Calculated properties

When ordered ScSe₀.₇₅S₀.₂₅ (space group Cmmm) is calculated with r2SCAN meta-GGA, the relative width of the superconducting gap distribution on the Fermi surface in r2SCAN, with any spin-orbit coupling correction is 75 %, the London magnetic penetration depth of the defect-free crystal (r2SCAN plus any SOC correction) is 69 nm, the coherence length ξ of the defect-free superconductor from r2SCAN, with any correction for spin-orbit interaction is 208 nm, the electron–phonon coupling constant times mean square phonon energy (r2SCAN, including any spin–orbit correction) is 191 meV² and the Allen-Dynes logarithmic average frequency ωln (r2SCAN, any SOC correction included) is 15.4 meV.
When PdNb₃ (space group Cmmm) is calculated with r2SCAN meta-GGA, the total magnetic moment per atom is 0.00 Bohr magnetons per atom.
When CrFeY₂O₆ (space group P2₁/c) is calculated with r2SCAN meta-GGA, the total magnetic moment per atom is 0.20 Bohr magnetons per atom.
When GaBe₂CuTe₄ (space group I-42m) is calculated with AMSET without the carriers' screening of phonons (r²SCAN's bands fitted to HSE06's, with spin-orbit coupling), the AMSET hole drift mobility at T = 600 K is 90 cm² V⁻¹ s⁻¹, the peak thermoelectric power factor (PF) for holes calculated with AMSET at 600 K is 20.8 μW/(cm K²), the Seebeck coefficient calculated with AMSET at 600 K and a hole concentration of 10¹⁹ cm⁻³ is 325 μV/K, the figure of merit zT at 600 K and optimal hole doping, using an assumed value of κl is 0.68, the AMSET hole mobility along the second-best axis at 600 K is 95 cm² V⁻¹ s⁻¹ and the Fröhlich scattering rate for holes in the pristine material at 600 K is 39.2 per ps.
When ZnY₃N (space group Pm-3m) is calculated with r2SCAN meta-GGA, the total magnetic moment per atom is 0.00 Bohr magnetons per atom.
We ran r2SCAN meta-GGA on the (11-21) surface plane of Y₆Sr₂BaO₁₂ (space group P-6) and found that its γ_surf is 1.27 J/m².
When Fe₃MnZr₂ (space group R-3m) is calculated with r²SCAN+DMFT at 600 K with a fixed double counting, paramagnetic, from the conductivity under 0.5 eV, the DMFT plasma frequency from the optical conductivity below 0.5 eV is 4.24 eV.
We ran r2SCAN meta-GGA on IrGdGe₂ (space group Immm) and found that its ΔHf is -0.85 eV atom⁻¹.
When ordered ZnSn₀.₅Ge₀.₅As₂ (space group I-4) is calculated with Boltzmann equation in r²SCAN, the κL anisotropy (max/min) at 300 K from the r²SCAN phonon BTE is 1.04, the r2SCAN BTE phonon thermal conductivity κph in the direction of poorest heat conduction at 300 K is 15.49 W/(m·K), the mean relative phonon linewidth at 300 K (r2SCAN) is 0.9 % and the lattice thermal conductivity (κxx + κyy + κzz)/3 at 300 K (r2SCAN, BTE) is 15.72 W/(m·K).
When Sr2Al7Ge (space group P4mm) is calculated with r²SCAN with the coupling to phonons, the electronic specific heat coefficient γ calculated with r2SCAN is 10.94 mJ/(mol K²).
We ran r2SCAN meta-GGA on ordered Hf₀.₅Ti₀.₅N (space group R-3m) and found that its shear modulus is 179 GPa and its Young's modulus E is 441 GPa.
When ZnCo2S4 (space group Fd-3m) is calculated with r²SCAN+rVV10, the density ρ is 4.75 g/cc, the signed distance to the hull of all other phases (positive above) is 3 meV/atom and the cohesive energy of the solid is 4.09 eV atom⁻¹.